Simulation summary

crystal & space group & system & functional & remark & result & experimental value \\
\hline
(100)-oriented orthorhombic RhCo surface & #59 & 7.8-Å-thick slab & optB88-vdW & doubtful: it includes the strain energy of another functional's geometry & γ_surf 2.8 J m-2 & - \\
Na5LiCl4Br2 & C2 & - & DFT (LDA) & - & volume 21 Å^3/atom & - \\
monoclinic Cu4ZnHgSi2Se8 & #5 & - & HSEsol & - & calculated band gap 1.3 eV & - \\
(001)-oriented rutile tungsten(IV) oxide surface & - & 5.3-Å-thick slab & DFT (LDA) & - & DOS near E_F (about ±0.2 eV) 0.173 states/eV per atom & - \\
molybdic oxide & - & tantalum substituting for molybdenum (Ta_{Mo}) in a sheet, x_Ta = 25% & r2SCAN+rVV10 & - & total spin moment m_s of the cell 1 μB; largest atomic spin magnetic moment 0.630 μB & - \\
(110)-oriented B3 magnesium telluride surface & - & 9.2-Å-thick slab & HSE06@PBE & - & E_vac − E_CBM 3.0 eV & - \\
MoGeSi & Pnma & (100) surface, 9.3 Å film & DFT-PBEsol & - & calculated band gap 0.0 eV & - \\
tetragonal Cd2SeS & #123 & - & DFT-PBE & - & K_0 66 GPa & - \\
ZnSiN2 & R3m & (11-20) surface, 7.6 Å film & HSE06@PBE & - & calculated band gap 2.5 eV & - \\
WRuO4 & - & slab cut parallel to the (100) plane, ~10 Å slab cut parallel to the {110} planes of the tetragonal parent structure & DFT-PBE & - & electron work function 5.5 eV & - \\
(11-20)-oriented trigonal MoSiC2 surface & #156 & 6.2-Å-thick slab & DFT-PBEsol & - & electron work function 4.6 eV & - \\
orthorhombic AuIn4 & #68 & - & DFT-PBEsol & - & volume 24 Å^3/atom & - \\
W3MoSe8 & Pmm2 & neutral W vacancy (site 2 of 3), 24-atom cell & vdW-DF-C09 & doubtful: the moment doesn't fit the electron count, so bands are partly filled on this k-mesh & total spin moment m_s of the cell 0.685 μB; largest atomic spin magnetic moment 0.079 μB & - \\
tetragonal tin(IV) sulfide & #122 & neutral interstitial hydrogen (H_{i}), 30-atom host supercell & DFT-PBEsol & - & calculated widest DOS gap near the Fermi level E_F 1.365 eV; calculated energy gap between occupied and unoccupied states 0.000 eV & undoped SnS2 (hexagonal, P-3m1): band gap = 2.22 eV (300 K) \\
alpha-germanium monotelluride & #160 & - & DFT-r2SCAN & - & ΔE_f 0.0 eV per atom & formation enthalpy = -33.4 kJ/mol (298 K) \\
Sn2Pt2S3Se5 & Pm & sheet, 2 layers & r2SCAN+rVV10 & - & calculated band gap 1.1 eV & - \\
(010)-oriented orthorhombic Nb2AsP surface & #44 & 6.8-Å-thick slab & DFT-PBEsol & - & γ_surf 2.7 J m-2 & - \\
chalcopyrite CuInSe2 & I-42d & neutral In interstitial, 32-atom cell, from the pure elements & PBE+D3(BJ) & doubtful: it includes the strain energy of another functional's geometry & defect formation energy 2.6 eV & - \\
(101)-oriented tetragonal bismuth oxyselenide surface & #139 & 7.4-Å-thick slab & revPBE+D3(BJ) & - & calculated direct band gap 1.853 eV & - \\
(001)-oriented cubic cobalt metal surface & #225 & 6.9-Å-thick slab & DFT-PBE & - & DOS near E_F (about ±0.2 eV) 1.189 states/eV per atom; spin polarization near E_F -75.17 %; largest atomic spin magnetic moment 1.802 μB & - \\
tetragonal MgSc2Ga2 & #127 & aluminum substituting for magnesium (Al_{Mg}), site fraction 1/6 & DFT-PBEsol & - & DOS near E_F (about ±0.4 eV) 0.657 states/eV per atom & - \\
tetragonal BaSrHf2O6 & #123 & - & MACE-MPA-0 (machine-learned potential) & - & volume 15 Å^3/atom & - \\
trigonal HfNb2 & #164 & - & DFT-PBEsol & - & ΔE_f 0.1 eV per atom & - \\
(10-10)-oriented wurtzite lithium chloride surface & - & 6.8-Å-thick slab & DFT (LDA) & - & calculated band gap 5.6 eV & bulk LiCl (phase not stated): band gap = 9.4 eV (minimum gap) \\